With DFT-LDA, we obtain for Na2Cu2SeTe (P4mm) an E_f of -0.52 eV/atom.
Calculations on Sr3ZrSn2O9 (Cmmm) with DFT (PBEsol) yield an E_f of -2.67 eV/atom.
With DFT-LDA, we obtain for PbCsCl2I (Pmmm) (remark: doubtful: it includes the strain energy of another functional's geometry) an E_f of -1.47 eV/atom.
With PBE+U, we obtain for VAgAs2O7 (P-1) an E_f of -1.68 eV/atom.
As measured, GaAs (F-43m) has a formation enthalpy of -71 kJ/mol, or -0.368 eV/atom (298 K). With DFT (PBE), we obtain for wurtzite GaAs an E_f of -0.34 eV/atom.
With DFT (PBEsol), we obtain for Ga3Al4N5As2 (R3m) an E_f of -0.83 eV/atom.
With vdW-DF, we obtain for CoIrRhTa (Pmmm) (remark: doubtful: it includes the strain energy of another functional's geometry) an E_f of -0.48 eV/atom.
Calculations on Pt3Pd3GeSi2 (P-6) with DFT (PBE) yield an E_f of -0.64 eV/atom.
With LAK, we obtain for GePb5C2 (R3m) (remark: doubtful: it includes the strain energy of another functional's geometry) an E_f of 0.83 eV/atom.
Calculations on Ga5PAs2Sb2 (R3m) with DFT-LDA yield an E_f of -0.21 eV/atom.
Experiment gives NbNaO3 (orthorhombic, Pbcm) a formation enthalpy of -1287 kJ/mol (298 K). Calculations on T2-phase NbNaO3 with DFT (PBE) yield an E_f of -2.50 eV/atom.
With DFT (PBE), we obtain for Sn3S2Te (P-3m1) an E_f of -0.36 eV/atom.
With DFT (PBEsol), we obtain for AlScSi (P-6m2) an E_f of -0.49 eV/atom.
Calculations on ordered WSe0.75Te1.25 (P3m1) with DFT-LDA (remark: doubtful: it includes the strain energy of another functional's geometry) yield an E_f of -0.25 eV/atom.
Calculations on Co3RuGeSi3 (R3) with DFT (PBEsol) (remark: doubtful: it includes the strain energy of another functional's geometry) yield an E_f of -0.57 eV/atom.
With DFT (PBE), we obtain for CaZn5O6 (P-4m2) an E_f of -1.64 eV/atom.